Computed values

amorphous In-Zn-O with In:Zn = 5:1, hydroxyl's O at interstitial H (charge -1; with two electrons trapped on metals); r2SCAN ΔSCF (remark: a learned potential made the glass; most sites may ionize in a larger cell; most sites include a lasting rearrangement of the glass; most sites are probably less stable than at charge +1); O 1s XPS BE shift variability between sites (1 SD, n = 8): 0.39 eV
alpha-quartz silicon dioxide (space group P3_221), Sn substituting for Si paired with an O vacancy defect, μ_tot(q = -1) = 1 μB, μ_tot(q = -2) = 0 μB; r²SCAN (remark: the same atoms are lower as another defect; such barriers missed their lab check, and real ones can be far lower); classical barrier to electron trapping by the defect in charge state -1, from configuration-coordinate curves: 0.16 eV; nonradiative electron capture barrier in the Marcus approximation, charge state -1 before capture: 0.15 eV
non-crystalline In–Ga–Zn oxide with [In]:[Ga]:[Zn] = 2:1:2, O atom (bonded to 2 In and 1 Ga; 3.41 Å from the defect) at an O vacancy (charge +2; the missing O was bonded to 2 In and 1 Zn; nearest metals In at 2.3 Å, In at 2.4 Å, Zn at 2.8 Å, In at 2.8 Å and In at 3.1 Å); r²SCAN (remark: not checked against measurements; a learned potential made the glass; without the cell's charged background, about 0.2 eV higher per unit of positive charge; with the core hole its sign may differ); initial-state chemical shift of the O 1s binding energy from its mean in the defect-free film: 0.04 eV; O 1s BE shift (initial state only, same atom, defective minus pristine): -0.01 eV
alpha-gallia (space group R-3c), P substituting for O, q = -1, defect density 1×10²⁰ cm⁻³, without phonon-carrier scattering, orientational average; r2SCAN + T-matrix and Boltzmann transport (remark: this method missed its lab check on dopants that give free carriers; the defect's scattering is probably a little low); lattice thermal conductivity κL at room temperature for a boundary mean free path of 20 nm: 5.06 W/(m·K); lattice thermal conductivity κL at room temperature for a boundary mean free path of 100 nm: 7.29 W/(m·K); lattice thermal conductivity κL at room temperature for a boundary mean free path of 1000 nm: 10.5 W/(m·K)
gas-phase reaction MoCl(OH)4 → Mo(OH)4 + Cl; a collision-limit estimate on CCSD(T)//PBE0-D3(BJ) (remark: not checked against measurements); log10 k∞ (s⁻¹), upper bound, 200 °C: -17.0; log10 k∞ (s⁻¹), upper bound, 300 °C: -11.0; log10 k∞ (s⁻¹), upper bound, 400 °C: -6.8
Langmuir–Hinshelwood step cyclo[CCHCHCH(O)CHCH](a) + O(a) → cyclo[CCCHCH(O)CHCH](a) + OH(a) over Ru(10-15); rev-vdW-DF2 (remark: this method missed its lab check); activation barrier from reactants adsorbed at infinite separation: 1.58 eV
bulk solid CuCl2 (space group C2/m), etch reaction CuCl2(s) + 2 pyridine(g) → CuCl2(py)2(g) (py = pyridine); r2SCAN+rVV10; overall reaction energy per atom removed: -0.37 eV
the aqueous cleavage of the Si-O bond of Si(OH)3-OSiH3 (a cluster model of SiO2) by NH3, 3 further explicit waters, etchant at 1 mol/L, associative path; ωB97M-V/SMD//B3LYP-D4 (remark: this method missed its lab check); ΔE‡_elec(gas) contribution to ΔG‡ (25 °C): 41.6 kJ mol⁻¹; solvation part of ΔG_act (continuum model, T = 25 °C): -5.0 kJ mol⁻¹; zero-point vibrational energy (ZPVE) contribution to the Gibbs energy of activation at 25 °C: 16.3 kJ mol⁻¹; thermal enthalpy contribution to the Gibbs free energy of activation at 25 °C: -7.9 kJ mol⁻¹; ΔG‡ − ΔH‡ at 25 °C (entropic term, −TΔS‡): 69.7 kJ mol⁻¹
Zr-Al compound Zr4Al3 (space group P6/mmm), Al-rich by 0.2 at.%; PBEsol + transition-state theory with r2SCAN vibrations (remark: the same calculation in r2SCAN missed its lab check on diffusion in compounds; leaves out a mechanism that could be faster; a lower path may exist); activation energy for net-transport (non-tracer) diffusion of Zr in the basal plane at 300 °C: 4.44 eV; log10 of the mass-transport (not tracer) diffusion coefficient of Zr in cm²/s at 100 °C in the basal plane: -61.9; log10 of the mass-transport (not tracer) diffusion coefficient of Zr in cm²/s at 300 °C in the basal plane: -41.0; log10 of the mass-transport (not tracer) diffusion coefficient of Zr in cm²/s at 400 °C in the basal plane: -35.2
fcc Cu(110) with one adsorbed Cl atom per cell, 108 Å² surface cell; r²SCAN (remark: not checked against measurements); k∥-conserving fraction of electron reflection: 0.84; interband reflection probability of electrons: 0.00
the gas-phase reaction MoCl5 + SiF(OH)(OSiH3)2 → Mo(OSiF(OSiH3)2)Cl4 + HCl, second reactant: a molecular model of a silanol beside a fluoride; surface modeled: silica; ωB97X-D3(BJ); distance between the Mo and Cl atoms of the reacting bond in the first reactant: 2.28 Å; Mo–Cl Mayer bond order in the first reactant (reacting bond): 1.13; Mo partial charge in the first reactant (Hirshfeld scheme): 0.65 e; reacting H-O bond distance in reactant 2: 0.96 Å; Mayer bond order in reactant 2 of the H–O bond involved in the reaction: 0.93
silicon–hydrogen bond cleavage by the OH⁻ ion in water for silicon modeled as a SiH(SiH3)2-H cluster, 3 additional explicit water molecules, 1 M etchant, associative mechanism; PBE0-D3(BJ)/SMD//B3LYP-D4 (remark: this method missed its lab check; in ωB97M-V/SMD it lies below a neighboring minimum, so is no barrier from that side); Gibbs free energy change at 25 °C from the isolated reactants to the third transition state (transfer of hydrogen): 53.2 kJ mol⁻¹
an extra Cd atom in amorphous InGaZnO4, charge +2, mean over cells; r2SCAN+rVV10 on r2SCAN geometries (remark: not checked against measurements; a learned potential made the glass; a lower path may be missing); overall barrier to travel 10 Å from the most stable position: 2.89 eV
non-crystalline In–Ga–Zn oxide with [In]:[Ga]:[Zn] = 2:3:1, Ga atom (neighbours O at 1.95, 1.97, 1.97, 1.98, 2.02 and 2.07 Å; nearest metal Ga at 2.84 Å; 3.64 Å from the defect) at an O vacancy (charge +2; the missing O was bonded to 1 In and 2 Ga; nearest metals In at 2.1 Å, Ga at 2.3 Å, Ga at 2.5 Å, Ga at 2.6 Å and Ga at 3.5 Å); r2SCAN ΔSCF (remark: not checked against measurements; a learned potential made the glass; without the cell's charged background, about 0.2 eV higher per unit of positive charge); Ga 2p binding energy relative to the average for gallium in the defect-free film: -0.41 eV
gas-phase dissociation InMe(iBu)⁻ → In(iBu) + CH3⁻; ωB97M-V//ωB97X-D3(BJ) (remark: not checked against measurements); 0 K dissociation energy: 2.43 eV
symmetric Σ17 (223) tilt boundary about [1-10] in diamond-structured Ge; r²SCAN (remark: not checked against measurements; a lower structure may exist; may depend on the cell's size); work of separation relative to the crystal's relaxed free surfaces: 1.91 J/m²
a-Al2O3 with an OH site density of 7.2 sites/nm², reaction O-H* + AlMe2(OiPr) → O-AlMe(OiPr)* + CH4 (AlMe2(OiPr) = isopropoxodimethylaluminium) at a full inhibitor layer of acetic acid (bound by AcOH + OH* → C2H3O2* + H2O; 5.4 per nm²), less one molecule per cell,, 1.11 nm² of surface per supercell; r2SCAN+rVV10 (remark: one patch of a glass that a learned potential made; the reference layer relaxed to a lower form; the slab has a lower form); reacting H-C distance at the transition state: 1.44 Å; reacting Al-O distance at the transition state: 1.90 Å; reacting O-H distance at the transition state: 1.20 Å; reacting Al-C distance at the transition state: 2.06 Å
zinc-blende AlAs (space group F-43m), interstitial Cl, in the lowest form on its migration path; GGA-PBEsol (remark: not checked against measurements); V_rel (q = +1, EF = VBM): 21.3 Å^3; ΔV_rel (q = +1, EF = EC): 17.5 Å^3
reaction 7 CuAl2(s) + Al(C2H5)3(g) → 2 Al4C3(s) + 7 CuAl(s) + 15/2 H2(g); rev-vdW-DF2 (remark: this method missed its lab check, putting depositions too far uphill); reaction energy from total electronic energies: -0.59 eV; ΔG_rxn (200 °C, each gas at 1 bar): -4.89 eV; ΔG_rxn (300 °C, each gas at 1 bar): -5.46 eV; ΔG_rxn (400 °C, each gas at 1 bar): -6.04 eV
CaCu5-type SrCu5 (space group P6/mmm), (10-10) surface orientation, [0001] transport direction, no grain boundaries, purely diffuse surface scattering; r2SCAN + a Boltzmann size-effect model (remark: not checked against measurements; its bulk resistivity comes from a calculation that missed its lab check); line resistivity at 295 K (5 nm CD, aspect ratio 1): 17.3 uOhm cm; line resistivity at 295 K (10 nm CD, aspect ratio 1): 11.9 uOhm cm; line resistivity at 295 K (20 nm CD, aspect ratio 1): 9.23 uOhm cm
platinum silicide (PtSi) (space group Pnma); PBEsol + non-self-consistent spin-orbit coupling on rescaled r2SCAN geometries (remark: not checked against measurements); area-normalized bulk ballistic conductance G_bal/A along [100] at room temperature: 0.451 ×10¹⁵ S/m²
bare TiN(100) facet, reaction Ru(dmbd)(CO)3 → Ru(dmbd)(CO)2* + CO* (dissociative adsorption; dmbd = 2,3-dimethylbutadiene), slab model with a 1.16 nm² lateral cell; transition-state theory on rev-vdW-DF2//r2SCAN+rVV10 (remark: r2SCAN+rVV10 missed its lab check on barriers); lg(k/s⁻¹), adsorbed state → TS, at 100 °C: 4.1; lg(k/s⁻¹), adsorbed state → TS, at 200 °C: 6.1; lg(k/s⁻¹), adsorbed state → TS, at 300 °C: 7.4; lg(k/s⁻¹), adsorbed state → TS, at 400 °C: 8.3
CH3CHNCH3 on the Al/Ni-terminated (110) surface of NiAl; RPBE//rev-vdW-DF2 (remark: the same calculation in rev-vdW-DF2 missed its lab check); surface binding energy of the adsorbate, Eb (negative if bound): -0.24 eV; reaction energy to form it from the gases CH4, NH3 and H2: 3.56 eV
ScAl7N8 (space group Cm), C on N's site, an ordered alloy, on the 4b site with 3 Al + 1 Sc neighbours at a mean 1.91 Å; r²SCAN (remark: the spin is unsure); local magnetic moment on the C atom in charge state 0, within its PAW sphere: 0.38 Bohr magnetons
non-crystalline In–Ga–Zn oxide with [In]:[Ga]:[Zn] = 2:2:1, O atom (bonded to 3 Ga; 3.39 Å from the defect) at interstitial H (charge -1; as a hydroxyl; nearest metals Ga at 2.4 Å, In at 2.6 Å, In at 2.7 Å, In at 3.2 Å and In at 3.2 Å); LAK on r2SCAN geometries (remark: such values missed their lab check; a learned potential made the glass; metals trap two of the electrons, and in HSE06 such forms are almost never as stable as charge +1; includes a lasting rearrangement of the glass); C_Q(¹⁷O): 5.46 MHz
Ge(SiH3)F2-SiH3 + CH3C(O)OOH reaction in water (Ge-Si bond oxidation, cluster model of SiGe), 3 additional explicit water molecules, 1 M etchant, stepwise oxidation; ωB97M-V/SMD//B3LYP-D4 (remark: this method missed its lab check; ωB97M-V's barriers for Ge and SiGe are far above those from measured etch rates); Gibbs free energy barrier at 25 °C (largest rise from the reactants or any preceding minimum): 63.4 kJ mol⁻¹; base-10 logarithm of the per-bond Eyring rate in s⁻¹ at 25 °C and an etchant concentration of 1 mol L⁻¹: 1.7; common logarithm of the per-bond second-order rate constant k2 in L mol⁻¹ s⁻¹ (Eyring theory, 25 °C, infinite dilution): 1.7
reaction Ru(cyclo[CCHCHCHCHCH])* → Ru* + cyclo[CCHCHCHCHCH]* on Ru/Si-terminated CsCl-type RuSi(110); harmonic transition-state theory on optB88-vdW//rev-vdW-DF2 (remark: the same calculation in rev-vdW-DF2 missed its lab check on barriers); log10(kf/s⁻¹) at 200 °C: 1.7; log10(kf/s⁻¹) at 300 °C: 3.6; log10(kf/s⁻¹) at 400 °C: 5.0; log10 kb (s⁻¹ per site, unit coverages) at 300 °C: 8.1
Si(110) surface with its remaining dangling bonds terminated by H, reaction SiH2Cl2(g) → SiH2Cl* + Cl* (dissociative adsorption) at two top atoms that surface each other across a trough (bare Si and bare Si), slab model with a 1.25 nm² lateral cell; transition-state theory on RPBE//r2SCAN+rVV10 (remark: r2SCAN+rVV10 missed its lab check on barriers; a lower path may exist); log10 of the reaction rate per free site in s⁻¹ from the gas at 1 Torr and 400 °C: -3.5; log10 of the reaction rate per free site in s⁻¹ from the gas at 1 Torr and 600 °C: -2.3; log10 of the reaction rate per free site in s⁻¹ from the gas at 1 Torr and 800 °C: -1.5; log10 of the reaction rate per free site in s⁻¹ from the gas at 1 Torr and 1000 °C: -0.9
Mo(110) whose terrace holds 3.6 Cl atoms per nm², etch step *MoOCl2 + *Cl → MoOCl3(g) (the Mo is an adatom, and takes Cl from the terrace), periodic surface cell, 1.12 nm² in area; RPBE//r2SCAN+rVV10 (remark: not checked against measurements; a structure isn't fully relaxed); E_rxn to the adsorbed product (lowest-energy configuration found): 0.35 eV
a-HfO2 with an OH site density of 6.7 sites/nm², reaction O-H* + Hf(NEtMe)4 → O-Hf(NEtMe)3* + HNEtMe (Hf(NEtMe)4 = tetrakis(ethylmethylamido)hafnium) at a full inhibitor layer of trimethoxy(propyl)silane (bound by Si(nPr)(OMe)3 + H* → SiC5H13O2* + CH4O; 2.5 per nm²), in-plane cell area 1.19 nm², pressure of the gas 10 Pa; transition-state theory on r2SCAN+rVV10 (remark: not checked against measurements; from a constrained structure, not a true saddle; one patch of a glass that a learned potential made; with estimated vibrations); log10 of the pre-exponential factor for the reaction from the adsorbed state in s⁻¹ at 250 °C: 9.4; log10 of the first-order rate constant for reaction of the adsorbed species, in s⁻¹, at 250 °C: -25.9
gaseous WMe6, name: hexamethyltungsten; PBE0-D3(BJ)//ωB97X-D3(BJ) (remark: not checked against measurements); first vertical ionization energy: 8.45 eV; adiabatic IE with rearrangement upon ionization: 5.77 eV; E(neutral) − E(anion) with both at the neutral equilibrium geometry: 0.99 eV; adiabatic electron affinity (EA_a): 1.48 eV; anion vertical electron detachment energy (VEDE): 1.62 eV
dissociative ionization of gaseous RuF3(OH) to RuF3⁺ + OH + 2e⁻ by electron impact; PBE0-D3(BJ)//ωB97X-D3(BJ) (remark: not checked against measurements; a ground state's spin is unsure); thermodynamic threshold energy at 0 K: 13.33 eV